Al5GaN2P3As (Cm) was studied in r2SCAN meta-GGA, where its mean nearest-neighbor distance d_NN(Ga) equals 2.142 Å and its mean nearest-neighbor distance d_NN(Al) equals 2.016 Å.